DFT results

With AM05, we obtain for LiYS2 (space group R3m) (remark: doubtful: it includes the strain energy of another functional's geometry) a formation enthalpy of -1.76 eV atom⁻¹.

Calculations on Rb2LiIrI4Br2 (space group C2/m) with PBEsol yield a V/N of 34.1 A^3/atom.

Calculations on NaBC (space group P6₃/mmc, hexagonal) ((0001) biaxial strain, ε = -1.5%) with r2SCAN yield an out-of-plane strain ε_⊥ for the (0001) orientation of 0.065 %.

Calculations on RbCdTlCl₆ (space group P312, trigonal) (keeping the CsCdTlCl₆ lattice) with PET-MAD-S 1.6 (machine-learned potential) yield a wavenumber of the lowest-lying optical phonon at the Brillouin zone centre (negative if imaginary) of 51.43 cm^-1.

With PBEsol, we obtain for VMo₂ (space group I4/mmm, tetragonal) an average DOS within approximately ±0.2 eV of the Fermi level of 0.521 states/eV per atom, an average electron speed at the Fermi level of 6.936 10⁵ m/s, a ħω_p (directional average) of 7.421 eV, a basal-plane Drude plasma energy ħω_p of 7.506 eV, a Drude plasma energy ħω_p along the c axis of 7.246 eV and a bulk resistivity × MFP, directional mean of 7.252 10⁻¹⁶ Ω m².

Calculations on KYS₂ (space group R-3m, rhombohedral) ((11-20) biaxial strain, ε = +2%) with WC (remark: without LO-TO splitting) yield a highest-frequency Γ mode without LO–TO splitting of 267 cm^-1.

Calculations on Cs4K2Rb2Se3S (space group Fmm2) with HISS yield a calculated E_gap of 3.00 eV.

With PET-MAD-S 1.6 (machine-learned potential), we obtain for HfThCl8 (space group I-4m2) a V/N of 25.2 A^3/atom.

With r2SCAN, we obtain for Ca₂Os₂Ge₂C (space group C2/m, monoclinic) a V/N of 18.2 A^3/atom.

With HSE06, we obtain for CsLi₂Cl₃ (space group P-4m2, tetragonal) a frequency of the highest optical mode at Γ in the computed cell of 387.8 cm^-1.

With rev-vdW-DF2, we obtain for GaBP2 (space group R3m) (-1.5% uniaxial strain along [1-100]) an E_strained − E_unstrained of 2.118 meV atom⁻¹ and a uniaxial stress (+ tensile, − compressive) of -2.857 GPa.

With HSE06, we obtain for GaTeS (space group Cmcm) (at 4.5 GPa) a calculated E_gap of 0.00 eV.